Relaxed structures from a DFT study of the reaction O-H* + AlEt3 → O-AlEt2* + C2H6 (first ligand exchange) on hydroxylated monoclinic HfO2(001), with 7.6 bridging OH per nm²

They can include metastable forms, forms that only their symmetry keeps from distorting, and reference structures, such as a clean host or a free molecule. Many lattices were held, and may come from another functional. Learned potentials proposed many of the starting structures, and made any amorphous part.

A slab (1 Al, 6 C, 31 H, 32 Hf and 72 O atoms), relaxed in r2SCAN+rVV10 with the first 36 atoms held:
142
Lattice="10.179 0 0 0 10.3684 0 0 0 30" pbc="T T F"
H 3.292 1.962 6
H 8.381 1.962 6.001
H 3.289 7.146 6
H 8.379 7.145 6
O 3.831 1.323 6.473
O 8.92 1.324 6.473
O 3.829 6.508 6.472
O 8.919 6.507 6.472
H 0.565 0.193 6.641
H 5.654 0.192 6.641
H 0.564 5.377 6.64
H 5.653 5.374 6.643
O 4.339 3.886 6.775
O 9.429 3.885 6.775
O 4.34 9.07 6.774
O 9.429 9.07 6.774
O 1.188 0.791 7.1
O 6.277 0.791 7.099
O 1.187 5.975 7.099
O 6.276 5.973 7.1
Hf 2.993 4.966 7.691
Hf 8.083 4.966 7.691
Hf 2.994 10.15 7.691
Hf 8.083 10.15 7.691
Hf 5.069 2.406 7.925
Hf 10.158 2.406 7.924
Hf 5.069 7.59 7.924
Hf 10.158 7.59 7.924
O 1.733 3.438 8.218
O 6.823 3.437 8.218
O 1.733 8.621 8.218
O 6.823 8.621 8.218
O 3.591 1.225 9.029
O 8.681 1.225 9.029
O 3.592 6.409 9.028
O 8.681 6.409 9.028
O 4.033 3.889 9.309
O 9.127 3.889 9.305
O 4.034 9.071 9.301
O 9.124 9.071 9.303
O 0.809 1.65 9.832
O 5.898 1.654 9.836
O 0.812 6.831 9.835
O 5.893 6.84 9.84
Hf 2.461 2.776 10.197
Hf 7.554 2.775 10.195
Hf 2.468 7.953 10.195
Hf 7.555 7.954 10.193
Hf 4.697 0.213 10.645
Hf 9.783 0.216 10.646
Hf 4.697 5.4 10.658
Hf 9.794 5.397 10.655
O 1.308 4.271 10.944
O 6.399 4.282 10.918
O 1.298 9.445 10.927
O 6.392 9.451 10.926
O 3.126 1.326 11.587
O 8.215 1.325 11.592
O 3.119 6.51 11.619
O 8.22 6.509 11.596
O 3.62 9.011 11.849
O 3.621 3.841 11.87
O 8.717 3.834 11.856
O 8.706 9.017 11.858
O 0.356 0.89 12.515
O 5.43 0.875 12.529
O 0.355 6.074 12.544
O 5.434 6.062 12.545
Hf 7.149 4.943 12.804
Hf 2.063 4.952 12.831
Hf 2.06 10.139 12.783
Hf 7.137 10.125 12.801
Hf 4.294 2.405 13.255
Hf 9.376 2.392 13.254
Hf 4.272 7.573 13.276
Hf 9.348 7.571 13.259
O 5.999 3.442 13.543
O 0.898 3.463 13.582
O 0.845 8.693 13.603
O 5.944 8.666 13.594
O 2.714 1.287 14.147
O 7.802 1.268 14.151
O 2.684 6.47 14.234
O 7.78 6.457 14.162
O 8.279 3.945 14.413
O 3.164 9.146 14.383
O 8.245 9.123 14.413
O 3.206 3.983 14.45
O 10.087 1.733 15.23
O 4.991 1.773 15.236
O 4.952 6.973 15.272
O 10.05 6.954 15.251
Hf 1.684 2.727 15.494
Hf 6.778 2.739 15.488
Hf 1.632 7.979 15.47
Hf 6.741 7.954 15.53
Hf 3.754 0.214 15.746
Hf 8.83 0.197 15.771
Hf 8.805 5.4 15.79
Hf 3.756 5.414 15.862
O 5.612 4.424 16.122
O 0.444 4.342 16.231
O 0.478 9.595 16.323
O 5.602 9.634 16.278
H 6.209 5.034 16.612
H 1.128 10.281 16.633
O 2.339 1.213 16.685
O 7.481 1.278 16.697
H 1.044 4.969 16.685
O 7.415 6.464 16.692
H 6.225 10.269 16.7
O 2.2 6.448 16.778
O 2.986 8.936 16.811
O 2.928 3.774 16.899
O 7.966 3.833 16.965
O 8.018 9.005 16.963
H 8.489 3.195 17.458
H 8.525 8.363 17.468
H 2.997 3.493 17.814
H 2.817 8.857 17.761
H 5.242 6.13 17.888
H 9.869 6.284 17.997
H 4.935 3.692 18.519
C 4.487 5.84 18.638
Al 2.531 6.396 18.588
H 1.08 4.185 18.874
C 9.936 5.89 19.031
H 1.548 8.822 19.109
H 9.054 5.257 19.181
H 4.201 9.225 19.16
C 4.872 4.491 19.265
C 1.104 5.197 19.297
H 4.706 6.626 19.383
C 2.299 8.151 19.562
H 9.807 6.776 19.662
H 5.851 4.521 19.756
H 4.142 4.179 20.021
C 3.533 8.968 19.993
H 1.209 5.056 20.381
H 1.787 7.819 20.478
H 3.268 9.907 20.492
H 4.147 8.398 20.697

A slab (1 Al, 6 C, 31 H, 32 Hf and 72 O atoms), relaxed in r2SCAN+rVV10 with the first 36 atoms held:
142
Lattice="10.179 0 0 0 10.3684 0 0 0 30" pbc="T T F"
H 3.292 1.962 6
H 8.381 1.962 6.001
H 3.289 7.146 6
H 8.379 7.145 6
O 3.831 1.323 6.473
O 8.92 1.324 6.473
O 3.829 6.508 6.472
O 8.919 6.507 6.472
H 0.565 0.193 6.641
H 5.654 0.192 6.641
H 0.564 5.377 6.64
H 5.653 5.374 6.643
O 4.339 3.886 6.775
O 9.429 3.885 6.775
O 4.34 9.07 6.774
O 9.429 9.07 6.774
O 1.188 0.791 7.1
O 6.277 0.791 7.099
O 1.187 5.975 7.099
O 6.276 5.973 7.1
Hf 2.993 4.966 7.691
Hf 8.083 4.966 7.691
Hf 2.994 10.15 7.691
Hf 8.083 10.15 7.691
Hf 5.069 2.406 7.925
Hf 10.158 2.406 7.924
Hf 5.069 7.59 7.924
Hf 10.158 7.59 7.924
O 1.733 3.438 8.218
O 6.823 3.437 8.218
O 1.733 8.621 8.218
O 6.823 8.621 8.218
O 3.591 1.225 9.029
O 8.681 1.225 9.029
O 3.592 6.409 9.028
O 8.681 6.409 9.028
O 4.03 3.886 9.317
O 9.127 3.89 9.305
O 4.036 9.073 9.295
O 9.122 9.069 9.307
O 0.815 1.643 9.832
O 5.901 1.652 9.829
O 0.814 6.828 9.824
O 5.895 6.835 9.841
Hf 2.461 2.772 10.206
Hf 7.554 2.774 10.191
Hf 2.465 7.956 10.187
Hf 7.555 7.953 10.199
Hf 4.699 0.217 10.643
Hf 9.79 5.406 10.649
Hf 9.783 0.214 10.651
Hf 4.695 5.397 10.659
O 1.307 4.274 10.937
O 6.394 4.271 10.926
O 1.283 9.427 10.948
O 6.397 9.456 10.925
O 3.126 1.323 11.604
O 8.213 1.328 11.592
O 3.122 6.514 11.601
O 8.223 6.508 11.598
O 3.618 9.022 11.821
O 3.615 3.835 11.903
O 8.715 3.837 11.855
O 8.712 9.018 11.873
O 0.353 0.903 12.516
O 5.443 0.885 12.521
O 0.375 6.102 12.525
O 5.437 6.067 12.537
Hf 2.054 4.946 12.818
Hf 7.145 4.948 12.802
Hf 2.058 10.142 12.796
Hf 7.144 10.126 12.804
Hf 9.362 2.395 13.245
Hf 4.272 7.601 13.232
Hf 4.289 2.364 13.299
Hf 9.378 7.579 13.289
O 0.879 3.477 13.573
O 5.954 3.488 13.58
O 5.96 8.665 13.576
O 0.832 8.746 13.676
O 2.664 1.264 14.194
O 7.8 1.277 14.158
O 2.714 6.456 14.19
O 7.788 6.467 14.159
O 3.202 9.132 14.337
O 8.266 3.948 14.412
O 8.242 9.128 14.433
O 3.177 3.927 14.516
O 10.09 1.727 15.244
O 5.009 1.752 15.225
O 4.968 6.975 15.232
O 10.076 6.927 15.259
Hf 1.627 2.737 15.509
Hf 6.764 2.738 15.496
Hf 1.695 8.025 15.523
Hf 6.743 7.964 15.522
Hf 3.818 5.42 15.729
Hf 3.689 0.164 15.833
Hf 8.804 0.199 15.795
Hf 8.794 5.415 15.783
O 0.464 4.382 16.238
O 5.587 4.406 16.225
O 5.554 9.608 16.271
H 1.069 5.129 16.448
O 0.35 9.525 16.406
O 7.474 1.295 16.716
H 6.191 5.022 16.706
O 2.295 6.375 16.743
O 7.392 6.463 16.684
H 6.161 10.223 16.735
O 2.538 1.523 16.766
O 2.774 9.081 16.813
O 7.988 3.846 16.967
O 7.937 9.022 16.99
H 1.022 9.962 16.959
O 2.956 4.092 17.267
H 8.498 8.39 17.45
H 8.483 3.202 17.48
H 3.382 3.273 17.564
H 9.945 6.513 17.881
H 4.982 6.508 18.114
Al 2.57 5.595 18.367
H 5.35 4.14 18.978
C 4.382 6.108 18.954
C 9.963 6.336 18.971
H 2.013 8.573 19.066
H 2.909 0.537 19.155
H 0.575 4.336 19.207
H 8.962 5.995 19.253
C 0.905 5.37 19.384
H 10.11 7.328 19.407
C 5.182 4.993 19.645
H 4.299 6.979 19.619
H 4.152 9.738 19.602
C 3.192 10.165 19.909
H 6.17 5.328 19.977
C 2.127 9.084 20.026
H 1.155 9.507 20.3
H 4.658 4.611 20.528
H 1.062 5.444 20.466
H 2.385 8.339 20.785
H 3.344 0.318 20.858

A slab (1 Al, 6 C, 31 H, 32 Hf and 72 O atoms), relaxed in r2SCAN+rVV10 with the first 36 atoms held:
142
Lattice="10.179 0 0 0 10.3684 0 0 0 30" pbc="T T F"
H 3.292 1.962 6
H 8.381 1.962 6.001
H 3.289 7.146 6
H 8.379 7.145 6
O 3.831 1.323 6.473
O 8.92 1.323 6.473
O 3.829 6.508 6.472
O 8.919 6.507 6.472
H 0.565 0.193 6.641
H 5.654 0.192 6.641
H 0.564 5.377 6.64
H 5.653 5.374 6.643
O 4.339 3.886 6.775
O 9.429 3.885 6.775
O 4.34 9.069 6.774
O 9.429 9.069 6.774
O 1.188 0.791 7.1
O 6.277 0.791 7.099
O 1.187 5.975 7.099
O 6.276 5.973 7.1
Hf 2.993 4.966 7.691
Hf 8.083 4.966 7.691
Hf 2.994 10.15 7.691
Hf 8.083 10.15 7.691
Hf 5.069 2.405 7.925
Hf 10.159 2.406 7.925
Hf 5.069 7.59 7.924
Hf 10.158 7.59 7.924
O 1.733 3.438 8.218
O 6.823 3.437 8.218
O 1.733 8.621 8.218
O 6.823 8.621 8.218
O 3.591 1.225 9.029
O 8.681 1.225 9.029
O 3.591 6.409 9.028
O 8.681 6.409 9.028
O 4.034 3.887 9.304
O 9.123 3.887 9.302
O 4.036 9.073 9.306
O 9.122 9.074 9.309
O 5.903 1.644 9.831
O 0.806 1.654 9.839
O 0.809 6.838 9.835
O 5.901 6.831 9.828
Hf 2.464 2.772 10.195
Hf 7.556 2.769 10.195
Hf 2.464 7.959 10.196
Hf 7.551 7.959 10.196
Hf 4.693 5.402 10.647
Hf 9.787 5.398 10.646
Hf 4.701 0.216 10.653
Hf 9.788 0.216 10.658
O 1.304 4.27 10.927
O 6.384 4.258 10.932
O 1.308 9.462 10.924
O 6.392 9.451 10.945
O 3.13 1.328 11.595
O 8.21 1.326 11.617
O 3.125 6.51 11.593
O 8.218 6.512 11.586
O 3.618 3.836 11.861
O 8.709 3.829 11.851
O 3.626 9.02 11.862
O 8.708 9.025 11.868
O 0.347 0.88 12.542
O 5.447 0.901 12.535
O 0.343 6.064 12.533
O 5.45 6.086 12.511
Hf 2.049 4.942 12.805
Hf 7.149 4.955 12.786
Hf 2.064 10.134 12.808
Hf 7.144 10.135 12.824
Hf 4.268 2.395 13.264
Hf 9.361 2.388 13.273
Hf 4.284 7.576 13.26
Hf 9.386 7.593 13.255
O 0.856 3.476 13.587
O 5.936 3.52 13.618
O 0.902 8.649 13.562
O 5.971 8.665 13.598
O 7.805 6.47 14.145
O 2.705 1.278 14.163
O 7.765 1.283 14.228
O 2.71 6.459 14.156
O 3.155 3.943 14.414
O 8.256 3.956 14.386
O 3.191 9.139 14.427
O 8.283 9.159 14.44
O 5.011 6.901 15.228
O 10.079 6.978 15.241
O 4.976 1.772 15.256
O 10.04 1.774 15.266
Hf 1.649 2.76 15.526
Hf 6.737 2.799 15.493
Hf 1.688 7.941 15.502
Hf 6.774 7.918 15.502
Hf 8.854 5.405 15.736
Hf 3.728 0.225 15.805
Hf 8.821 0.223 15.835
Hf 3.737 5.382 15.776
O 0.525 4.466 16.238
O 0.486 9.604 16.189
O 5.565 4.408 16.338
O 5.542 9.508 16.253
H 1.096 10.246 16.628
O 2.302 1.259 16.677
H 1.142 5.088 16.685
H 6.208 5.067 16.692
O 2.392 6.47 16.699
O 7.493 6.455 16.699
O 7.367 1.299 16.8
O 8.075 3.798 16.827
H 6.077 9.981 16.914
O 2.922 3.811 16.955
O 2.875 9.022 16.972
O 7.978 9.018 16.97
H 3.4 3.195 17.518
H 3.392 8.381 17.469
H 8.425 8.418 17.574
H 7.946 3.693 17.786
H 4.722 1.217 17.86
H 9.944 0.176 18.243
H 0.119 2.76 18.257
Al 7.52 1.307 18.664
H 3.807 0.135 18.935
C 4.688 0.783 18.884
H 6.064 9.469 18.858
C 9.453 0.859 18.957
C 0.162 2.101 19.134
H 6.166 3.544 19.142
C 6.022 0.123 19.256
H 1.217 1.857 19.297
H 7.853 3.902 19.419
H 4.479 1.654 19.516
C 7.102 3.097 19.509
H 9.485 0.257 19.88
H 10.005 2.705 19.983
H 6.054 10.36 20.345
C 6.963 2.836 21.023
H 6.143 2.146 21.239
H 7.871 2.384 21.438
H 6.773 3.752 21.593

A slab (1 Al, 6 C, 31 H, 32 Hf and 72 O atoms), relaxed in r2SCAN+rVV10 with the first 36 atoms held:
142
Lattice="10.179 0 0 0 10.3684 0 0 0 30" pbc="T T F"
H 3.292 1.962 6
H 8.381 1.962 6.001
H 3.289 7.146 6
H 8.379 7.145 6
O 3.831 1.323 6.473
O 8.92 1.323 6.473
O 3.829 6.508 6.472
O 8.919 6.507 6.472
H 0.565 0.193 6.641
H 5.654 0.192 6.641
H 0.564 5.377 6.64
H 5.653 5.374 6.643
O 4.339 3.886 6.775
O 9.429 3.885 6.775
O 4.34 9.069 6.774
O 9.429 9.069 6.774
O 1.188 0.791 7.1
O 6.277 0.791 7.099
O 1.187 5.975 7.099
O 6.276 5.973 7.1
Hf 2.993 4.966 7.691
Hf 8.083 4.966 7.691
Hf 2.994 10.15 7.691
Hf 8.083 10.15 7.691
Hf 5.069 2.405 7.925
Hf 10.159 2.406 7.925
Hf 5.069 7.59 7.924
Hf 10.158 7.59 7.924
O 1.733 3.438 8.218
O 6.823 3.437 8.218
O 1.733 8.621 8.218
O 6.823 8.621 8.218
O 3.591 1.225 9.029
O 8.681 1.225 9.029
O 3.591 6.409 9.028
O 8.681 6.409 9.028
O 4.034 3.886 9.303
O 9.123 3.887 9.302
O 4.037 9.073 9.305
O 9.122 9.074 9.309
O 5.902 1.646 9.833
O 0.806 1.653 9.838
O 0.809 6.836 9.833
O 5.9 6.833 9.829
Hf 2.464 2.771 10.194
Hf 7.557 2.769 10.195
Hf 2.464 7.959 10.195
Hf 7.55 7.96 10.197
Hf 4.693 5.401 10.646
Hf 9.787 5.399 10.645
Hf 4.703 0.215 10.654
Hf 9.787 0.216 10.657
O 1.302 4.268 10.927
O 6.386 4.259 10.929
O 1.307 9.462 10.923
O 6.395 9.454 10.944
O 3.13 1.327 11.596
O 8.209 1.326 11.618
O 3.125 6.51 11.591
O 8.217 6.511 11.587
O 3.616 3.835 11.859
O 8.709 3.829 11.851
O 3.626 9.02 11.86
O 8.708 9.026 11.87
O 0.349 0.883 12.539
O 5.446 0.896 12.54
O 0.345 6.067 12.527
O 5.448 6.081 12.512
Hf 2.048 4.942 12.803
Hf 7.149 4.955 12.785
Hf 2.061 10.13 12.806
Hf 7.149 10.137 12.829
Hf 4.263 2.391 13.262
Hf 9.362 2.388 13.275
Hf 4.286 7.576 13.256
Hf 9.383 7.591 13.255
O 0.851 3.487 13.595
O 5.933 3.516 13.611
O 0.899 8.646 13.56
O 5.98 8.656 13.588
O 7.804 6.47 14.146
O 2.695 1.275 14.164
O 7.771 1.285 14.232
O 2.712 6.456 14.152
O 3.154 3.941 14.414
O 8.252 3.958 14.385
O 3.189 9.133 14.421
O 8.289 9.164 14.448
O 5.008 6.906 15.227
O 10.085 6.958 15.233
O 4.966 1.773 15.253
O 10.047 1.772 15.262
Hf 1.653 2.767 15.53
Hf 6.727 2.796 15.483
Hf 1.689 7.929 15.494
Hf 6.775 7.916 15.496
Hf 8.851 5.398 15.741
Hf 3.718 0.223 15.797
Hf 3.74 5.383 15.773
Hf 8.834 0.228 15.855
O 5.53 9.514 16.234
O 0.489 9.578 16.179
O 0.515 4.449 16.274
O 5.566 4.41 16.334
O 2.325 1.282 16.692
H 1.136 5.077 16.707
H 6.213 5.073 16.677
O 7.476 6.437 16.695
O 2.394 6.467 16.698
H 1.087 10.168 16.688
O 7.32 1.278 16.783
O 8.072 3.775 16.821
H 6.101 10.052 16.812
O 7.97 9.003 16.946
O 2.927 3.823 16.963
O 2.868 9.026 16.972
H 3.425 3.186 17.483
H 3.387 8.39 17.474
H 8.321 8.473 17.666
H 7.973 3.658 17.779
H 0.058 0.991 17.869
H 4.771 1.157 17.942
Al 7.593 1.207 18.611
C 9.561 0.726 18.705
H 9.981 8.934 18.661
H 6.116 9.397 18.856
C 4.789 0.744 18.972
H 3.896 0.119 19.079
H 6.47 3.55 19.247
C 6.12 0.04 19.281
C 10.04 9.785 19.348
H 9.828 1.55 19.39
H 8.208 3.676 19.456
H 4.643 1.627 19.606
C 7.358 2.976 19.555
H 0.906 9.833 19.672
H 9.436 9.533 20.226
H 6.19 10.259 20.366
C 7.239 2.671 21.061
H 6.335 2.097 21.282
H 8.086 2.075 21.422
H 7.205 3.578 21.675

A slab (1 Al, 6 C, 31 H, 32 Hf and 72 O atoms), relaxed in r2SCAN+rVV10 with the first 36 atoms held:
142
Lattice="10.179 0 0 0 10.3684 0 0 0 30" pbc="T T F"
H 3.292 1.962 6
H 8.381 1.962 6.001
H 3.289 7.146 6
H 8.379 7.145 6
O 3.831 1.323 6.473
O 8.92 1.323 6.473
O 3.829 6.508 6.472
O 8.919 6.507 6.472
H 0.565 0.193 6.641
H 5.654 0.192 6.641
H 0.564 5.377 6.64
H 5.653 5.374 6.643
O 4.339 3.886 6.775
O 9.429 3.885 6.775
O 4.34 9.069 6.774
O 9.429 9.069 6.774
O 1.188 0.791 7.1
O 6.277 0.791 7.099
O 1.187 5.975 7.099
O 6.276 5.973 7.1
Hf 2.993 4.966 7.691
Hf 8.083 4.966 7.691
Hf 2.994 10.15 7.691
Hf 8.083 10.15 7.691
Hf 5.069 2.405 7.925
Hf 10.159 2.406 7.925
Hf 5.069 7.59 7.924
Hf 10.158 7.59 7.924
O 1.733 3.438 8.218
O 6.823 3.437 8.218
O 1.733 8.621 8.218
O 6.823 8.621 8.218
O 3.591 1.225 9.029
O 8.681 1.225 9.029
O 3.591 6.409 9.028
O 8.681 6.409 9.028
O 4.033 3.886 9.305
O 9.123 3.887 9.303
O 4.036 9.073 9.305
O 9.122 9.073 9.309
O 5.902 1.646 9.833
O 0.807 1.652 9.837
O 0.81 6.834 9.834
O 5.9 6.832 9.829
Hf 2.464 2.771 10.194
Hf 7.556 2.769 10.196
Hf 2.464 7.958 10.195
Hf 7.55 7.959 10.196
Hf 4.694 5.401 10.647
Hf 9.787 5.399 10.647
Hf 4.7 0.216 10.654
Hf 9.786 0.217 10.657
O 1.301 4.265 10.933
O 6.388 4.261 10.929
O 1.303 9.457 10.926
O 6.392 9.453 10.943
O 3.129 1.328 11.596
O 8.209 1.326 11.615
O 3.125 6.509 11.593
O 8.218 6.511 11.586
O 3.618 3.837 11.863
O 8.711 3.828 11.855
O 3.624 9.02 11.859
O 8.707 9.026 11.868
O 0.349 0.887 12.537
O 5.444 0.898 12.538
O 0.346 6.069 12.53
O 5.451 6.083 12.511
Hf 2.047 4.941 12.808
Hf 7.15 4.955 12.787
Hf 2.059 10.132 12.804
Hf 7.145 10.138 12.823
Hf 4.267 2.397 13.265
Hf 9.365 2.39 13.278
Hf 4.282 7.573 13.257
Hf 9.384 7.592 13.256
O 0.855 3.484 13.603
O 5.941 3.514 13.608
O 0.888 8.663 13.575
O 5.967 8.667 13.594
O 7.805 6.47 14.144
O 2.698 1.275 14.163
O 7.774 1.286 14.222
O 2.704 6.459 14.156
O 3.156 3.941 14.421
O 8.258 3.956 14.393
O 3.183 9.13 14.417
O 8.28 9.159 14.438
O 5.006 6.904 15.221
O 10.08 6.974 15.241
O 4.975 1.778 15.254
O 10.053 1.764 15.277
Hf 1.657 2.763 15.541
Hf 6.735 2.801 15.49
Hf 1.684 7.946 15.51
Hf 6.769 7.921 15.495
Hf 8.851 5.406 15.742
Hf 3.732 0.221 15.777
Hf 8.816 0.22 15.834
Hf 3.732 5.391 15.777
O 5.535 9.516 16.234
O 0.482 9.598 16.224
O 5.562 4.417 16.32
O 0.516 4.454 16.261
O 2.376 1.293 16.702
H 1.13 5.07 16.718
H 6.202 5.079 16.672
O 2.392 6.485 16.703
O 7.482 6.453 16.694
H 1.085 10.202 16.711
O 7.358 1.292 16.777
O 8.063 3.8 16.836
O 2.915 3.839 16.971
O 2.881 9.043 16.973
O 7.966 9.016 16.957
H 6.014 9.929 16.977
H 3.409 3.21 17.504
H 3.391 8.416 17.493
H 8.368 8.437 17.611
H 7.897 3.726 17.788
H 9.73 0.082 18.281
H 10.121 2.644 18.324
H 5.975 8.262 18.492
Al 7.33 1.203 18.637
H 4.889 0.19 18.717
C 9.25 0.752 19.018
H 6.025 3.514 18.998
C 10.154 1.983 19.2
C 5.848 10.34 19.227
H 1.026 1.722 19.365
H 7.716 3.719 19.401
C 5.984 8.825 19.431
C 6.881 2.996 19.457
H 9.298 0.132 19.928
H 6.931 8.577 19.925
H 9.825 2.587 20.052
H 5.183 8.413 20.056
H 5.67 0.408 20.222
C 6.604 2.826 20.963
H 5.65 2.323 21.139
H 7.377 2.22 21.453
H 6.565 3.782 21.497

A slab (1 Al, 6 C, 31 H, 32 Hf and 72 O atoms), relaxed in r2SCAN+rVV10 with the first 36 atoms held:
142
Lattice="10.179 0 0 0 10.3684 0 0 0 30" pbc="T T F"
H 3.292 1.962 6
H 8.381 1.962 6.001
H 3.289 7.146 6
H 8.379 7.145 6
O 3.831 1.323 6.473
O 8.92 1.324 6.473
O 3.829 6.508 6.472
O 8.919 6.507 6.472
H 0.565 0.193 6.641
H 5.654 0.192 6.641
H 0.564 5.377 6.64
H 5.653 5.374 6.643
O 4.339 3.886 6.775
O 9.429 3.885 6.775
O 4.34 9.07 6.774
O 9.429 9.07 6.774
O 1.188 0.791 7.1
O 6.277 0.791 7.099
O 1.187 5.975 7.099
O 6.276 5.973 7.1
Hf 2.993 4.966 7.691
Hf 8.083 4.966 7.691
Hf 2.994 10.15 7.691
Hf 8.083 10.15 7.691
Hf 5.069 2.406 7.925
Hf 10.158 2.406 7.924
Hf 5.069 7.59 7.924
Hf 10.158 7.59 7.924
O 1.733 3.438 8.218
O 6.823 3.437 8.218
O 1.733 8.621 8.218
O 6.823 8.621 8.218
O 3.591 1.225 9.029
O 8.681 1.225 9.029
O 3.592 6.409 9.028
O 8.681 6.409 9.028
O 4.034 3.887 9.303
O 9.123 3.887 9.301
O 4.038 9.073 9.304
O 9.122 9.074 9.309
O 5.901 1.648 9.835
O 0.805 1.655 9.839
O 0.809 6.838 9.835
O 5.899 6.834 9.831
Hf 2.465 2.771 10.193
Hf 7.557 2.769 10.196
Hf 2.465 7.96 10.194
Hf 7.55 7.961 10.197
Hf 4.693 5.4 10.646
Hf 9.787 5.398 10.645
Hf 4.704 0.214 10.655
Hf 9.786 0.216 10.658
O 1.303 4.268 10.926
O 6.388 4.261 10.928
O 1.309 9.466 10.919
O 6.398 9.457 10.942
O 3.131 1.327 11.597
O 8.209 1.326 11.619
O 3.125 6.51 11.591
O 8.216 6.511 11.587
O 3.617 3.834 11.858
O 8.709 3.828 11.851
O 3.627 9.02 11.856
O 8.71 9.026 11.87
O 0.346 0.88 12.544
O 5.445 0.891 12.544
O 0.341 6.061 12.529
O 5.445 6.075 12.515
Hf 2.048 4.942 12.802
Hf 7.15 4.956 12.784
Hf 2.06 10.129 12.804
Hf 7.152 10.137 12.831
Hf 4.26 2.389 13.26
Hf 9.362 2.39 13.276
Hf 4.287 7.577 13.253
Hf 9.384 7.59 13.255
O 0.907 8.632 13.546
O 0.854 3.485 13.596
O 5.936 3.51 13.605
O 5.989 8.647 13.58
O 7.804 6.473 14.147
O 2.691 1.274 14.163
O 7.774 1.287 14.234
O 2.713 6.454 14.151
O 3.156 3.94 14.413
O 8.252 3.962 14.385
O 3.189 9.131 14.413
O 8.295 9.168 14.45
O 4.999 6.918 15.229
O 10.082 6.958 15.235
O 4.962 1.772 15.253
O 10.043 1.788 15.271
Hf 1.653 2.771 15.531
Hf 6.722 2.798 15.477
Hf 1.689 7.926 15.489
Hf 6.775 7.911 15.493
Hf 8.845 5.399 15.745
Hf 3.716 0.218 15.79
Hf 3.742 5.383 15.771
Hf 8.847 0.229 15.858
O 0.521 9.607 16.133
O 5.535 9.53 16.225
O 5.569 4.414 16.324
O 0.514 4.452 16.278
H 6.219 5.094 16.643
H 1.119 10.216 16.623
O 2.327 1.282 16.693
H 1.137 5.088 16.699
O 7.434 6.403 16.685
O 2.393 6.464 16.697
H 6.137 10.156 16.677
O 7.292 1.261 16.776
O 8.077 3.757 16.817
O 8.017 8.963 16.9
O 2.93 3.823 16.963
O 2.878 9.02 16.965
H 3.435 3.182 17.472
H 3.402 8.383 17.46
H 7.961 3.664 17.774
H 8.093 8.674 17.813
H 0.12 0.965 17.881
H 4.768 1.107 18.009
Al 7.604 1.195 18.589
H 9.999 8.887 18.552
C 9.567 0.672 18.654
H 6.151 9.36 18.838
C 4.832 0.694 19.036
H 3.948 0.062 19.174
H 6.505 3.522 19.28
C 9.989 9.703 19.281
C 6.176 10.36 19.289
H 9.788 1.468 19.388
H 8.248 3.641 19.448
C 7.399 2.945 19.563
H 4.707 1.571 19.681
H 0.819 9.74 19.706
H 9.308 9.413 20.09
H 6.28 10.187 20.368
C 7.316 2.627 21.068
H 6.424 2.039 21.305
H 8.178 2.039 21.406
H 7.284 3.528 21.689

A slab (16 H, 32 Hf and 72 O atoms), relaxed in r2SCAN+rVV10 with the first 36 atoms held:
120
Lattice="10.179 0 0 0 10.3684 0 0 0 30" pbc="T T F"
H 3.292 1.962 6
H 8.381 1.962 6.001
H 3.289 7.146 6
H 8.379 7.145 6
O 3.831 1.323 6.473
O 8.92 1.324 6.473
O 3.829 6.508 6.472
O 8.919 6.507 6.472
H 0.565 0.193 6.641
H 5.654 0.192 6.641
H 0.564 5.377 6.64
H 5.653 5.374 6.643
O 4.339 3.886 6.775
O 9.429 3.885 6.775
O 4.34 9.07 6.774
O 9.429 9.07 6.774
O 1.188 0.791 7.1
O 6.277 0.791 7.099
O 1.187 5.975 7.099
O 6.276 5.973 7.1
Hf 2.993 4.966 7.691
Hf 8.083 4.966 7.691
Hf 2.994 10.15 7.691
Hf 8.083 10.15 7.691
Hf 5.069 2.406 7.925
Hf 10.158 2.406 7.924
Hf 5.069 7.59 7.924
Hf 10.158 7.59 7.924
O 1.733 3.438 8.218
O 6.823 3.437 8.218
O 1.733 8.621 8.218
O 6.823 8.621 8.218
O 3.591 1.225 9.029
O 8.681 1.225 9.029
O 3.592 6.409 9.028
O 8.681 6.409 9.028
O 4.034 3.888 9.307
O 9.123 3.888 9.307
O 4.034 9.072 9.306
O 9.123 9.072 9.306
O 0.812 1.646 9.831
O 5.901 1.646 9.831
O 0.812 6.83 9.83
O 5.901 6.83 9.831
Hf 2.464 2.772 10.196
Hf 7.553 2.771 10.196
Hf 2.464 7.956 10.196
Hf 7.553 7.956 10.196
Hf 4.697 0.217 10.652
Hf 9.786 0.217 10.652
Hf 4.697 5.401 10.652
Hf 9.786 5.401 10.651
O 1.297 4.261 10.939
O 6.387 4.261 10.939
O 1.298 9.446 10.938
O 6.387 9.445 10.939
O 3.127 1.327 11.594
O 8.217 1.326 11.595
O 3.127 6.51 11.594
O 8.217 6.51 11.594
O 3.62 3.837 11.865
O 8.709 3.836 11.865
O 3.62 9.021 11.864
O 8.709 9.021 11.864
O 0.357 0.899 12.528
O 5.446 0.9 12.527
O 0.356 6.083 12.527
O 5.446 6.084 12.527
Hf 2.054 4.948 12.808
Hf 7.143 4.948 12.808
Hf 2.054 10.132 12.808
Hf 7.143 10.132 12.808
Hf 4.281 2.398 13.265
Hf 9.371 2.399 13.265
Hf 4.281 7.583 13.265
Hf 9.371 7.582 13.265
O 0.859 3.503 13.614
O 5.948 3.503 13.613
O 0.859 8.687 13.613
O 5.948 8.687 13.613
O 2.706 1.28 14.162
O 7.796 1.28 14.163
O 2.707 6.464 14.162
O 7.795 6.464 14.162
O 3.168 3.947 14.423
O 8.258 3.946 14.423
O 3.169 9.131 14.421
O 8.258 9.13 14.422
O 4.992 1.761 15.259
O 10.081 1.761 15.26
O 4.991 6.945 15.259
O 10.081 6.945 15.258
Hf 1.673 2.763 15.528
Hf 6.762 2.762 15.527
Hf 1.672 7.946 15.526
Hf 6.762 7.947 15.527
Hf 3.741 0.214 15.777
Hf 8.829 0.215 15.778
Hf 3.74 5.399 15.778
Hf 8.829 5.399 15.777
O 0.476 4.401 16.317
O 5.567 4.403 16.315
O 0.476 9.584 16.317
O 5.568 9.587 16.316
O 2.39 1.293 16.707
O 7.478 1.294 16.707
O 2.384 6.475 16.705
O 7.478 6.478 16.706
H 1.098 5.02 16.758
H 6.187 5.017 16.763
H 1.097 10.195 16.769
H 6.188 10.202 16.764
O 2.914 3.847 16.974
O 8.002 3.846 16.974
O 2.914 9.029 16.973
O 8.002 9.031 16.976
H 3.445 3.195 17.442
H 8.533 3.197 17.443
H 8.536 8.38 17.44
H 3.438 8.384 17.455
